Calculated properties

| formula | space group | case | theory | remark | result |
|---|---|---|---|---|---|
| CaCoNi2Ga4 | R-3m | under biaxial strain of -0.75% in the (10-10) plane | DFT-PBEsol | - | energy relative to the unstrained cell 0.903 meV/atom; mean in-plane stress, positive in tension -0.971 GPa |
| VZrCN | R3m | under uniaxial strain of +1% in the [0001] direction, other dimensions fixed | SevenNet-l3i5 (machine-learned potential) | - | energy relative to the unstrained cell 1.637 meV/atom; uniaxial stress, positive in tension 4.851 GPa |
| rock salt CdO | - | under biaxial strain of -1.6% in the (001) plane | PET-OMat-S (machine-learned potential) | - | energy relative to the unstrained cell 4.009 meV/atom; mean in-plane stress, positive in tension -3.014 GPa |
| CsZnP | P-6m2 | uniaxially strained by -0.8% along [1-100] | DFT-r2SCAN | - | energy relative to the unstrained cell 0.521 meV/atom; uniaxial stress, positive in tension -0.739 GPa |
| Fe2Co3Cu3 | P-4m2 | -1% uniaxial strain along [110] | EAM (force field) | - | energy relative to the unstrained cell 0.502 meV/atom; uniaxial stress, positive in tension -1.407 GPa |
| Sr3SiO | Imma | under biaxial strain of +1% in the (100) plane | DFT-r2SCAN | - | energy relative to the unstrained cell 1.746 meV/atom; mean in-plane stress, positive in tension 1.141 GPa |
| Ca2AuO2Cl | R-3m | +2% biaxial strain in the (0001) plane | rSCAN | - | energy relative to the unstrained cell 5.652 meV/atom; mean in-plane stress, positive in tension 2.455 GPa |
| Fe3Ni5 | R-3m | biaxially strained by +1.6% in the (0001) plane, cell otherwise fixed | MEAM (force field) | - | energy relative to the unstrained cell 7.527 meV/atom; mean in-plane stress, positive in tension 6.345 GPa |
| Ti3Mo4 | I4/mmm | under biaxial strain of -1.6% in the (001) plane | PET-MAD-S 1.6 (machine-learned potential) | - | energy relative to the unstrained cell 6.828 meV/atom; mean in-plane stress, positive in tension -4.394 GPa |
| Zr12AlGaO2 | R-3 | +1.5% biaxial strain in the (0001) plane | SevenNet-l3i5 (machine-learned potential) | - | energy relative to the unstrained cell 4.169 meV/atom; mean in-plane stress, positive in tension 2.132 GPa |
| beta-MgMoO4 | - | under biaxial strain of -0.75% in the (001) plane | DFT-PBEsol | - | energy relative to the unstrained cell 0.997 meV/atom; mean in-plane stress, positive in tension -1.301 GPa |
| alpha-B | R-3m | uniaxially strained by -0.8% along [11-20] | MACE-MPA-0 (machine-learned potential) | - | energy relative to the unstrained cell 0.379 meV/atom; uniaxial stress, positive in tension -2.131 GPa |
| TiRuAl5 | P4/mmm | under biaxial strain of -1% in the (001) plane | PET-OMAD-S (machine-learned potential) | - | energy relative to the unstrained cell 1.822 meV/atom; mean in-plane stress, positive in tension -1.857 GPa |
| Ta8Co | I4/mmm | under biaxial strain of -3% in the (001) plane | SevenNet-l3i5 (machine-learned potential) | - | energy relative to the unstrained cell 18.48 meV/atom; mean in-plane stress, positive in tension -5.538 GPa |
| IrSbTe | P213 | under biaxial strain of +2% in the (111) plane | DFT-HSE06 | doubtful: two programs disagree under PBEsol | energy relative to the unstrained cell 14.16 meV/atom |
| HgCr2O4 | I41/amd | under biaxial strain of -2% in the (100) plane | PET-OMat-S (machine-learned potential) | doubtful | energy relative to the unstrained cell 6.754 meV/atom; mean in-plane stress, positive in tension -4.619 GPa |